A neutral Cu vacancy (14-fold site) in Cu3ZnAl2 [Imma] (24-atom cell) was studied in SOGGA, where its DOS within ~0.4 eV of EF equals 0.197 states/eV per atom. Within PBEsol, a neutral missing tin atom (site 1 of 2) in Nb₁₂PtSn₃ [Pmmm] (periodic cell with 32 atoms) is found to have a DOS within ~0.4 eV of EF of 1.126 states/eV per atom. the Rb₂NaMnH₆ (11-20) surface [P-3m1] (film thickness 5.9 Å) was studied in HISS, where its ionization potential equals 4.06 eV. Within MS1, a neutral native germanium interstitial in Y₂Pt₄Al₃Ge [P-4m2] (30 atoms per supercell, pure elements as reference) (remark: doubtful: it includes the strain energy of another functional's geometry) is found to have an E_f of 2.40 eV. Within PBEsol, a neutral missing iron atom (site 2 of 3) in Li₄NbFe₃O₁₂ [P2] (periodic cell with 40 atoms) (remark: not the ground state; doubtful: the moment doesn't fit the electron count, so bands are partly filled on this k-mesh) is found to have a calculated energy separation between the highest filled and lowest empty states of 0.000 eV. Within HSE12, the Mn₂Bi₃ (0001) surface [R-3c] (film thickness 8.7 Å) is found to have a workfunction of 3.90 eV. Within PBEsol, the KNa₂VO₄ (100) surface [I-42m] (film thickness 5.7 Å) is found to have an ionization potential of 5.84 eV. Within EV93, a (0001) film of Ca (about 13 Å thick, with Cd for the outermost Ca) is found to have a workfunction of 2.93 eV. Within HSE06, Sb substituting for Ge (6-fold site) in Al6Ge5 [R-3c] (1 in 30) (remark: doubtful: the cell isn't fully relaxed) is found to have a substitution energy of 0.69 eV. Within PBEsol, the CoNiAs (010) surface [Pnma] (film thickness 5.2 Å) is found to have a DOS within ~0.2 eV of EF of 0.771 states/eV per atom. Within PBEsol, the V₂SnO₆ (11-20) surface [P-31m] (film thickness 4.9 Å) is found to have a net magnetic moment μ of 0.00 Bohr magnetons per atom. the MgBeZnTe₃ (11-20) surface [P3m1] (film thickness 4.2 Å) was studied in PBEsol, where its specific surface energy equals 0.27 J m-2. the TaNi₄Al₅ (110) surface [P4/mmm] (film thickness 8.0 Å) was studied in r2SCAN, where its workfunction equals 4.64 eV. Within r2SCAN, the Zr₃AlN (110) surface [Cmcm] (film thickness 12.8 Å) is found to have a workfunction of 3.28 eV. An oxygen dopant on a sulfur site in BaAu₂SnS₄ [I222] (sublattice concentration 1/16) was studied in HSE06 (remark: doubtful: it includes the strain energy of another functional's geometry), where its substitution energy equals -0.58 eV. URhSn [P-62m] was studied in r2SCAN, where its net magnetic moment μ equals 0.78 Bohr magnetons per atom.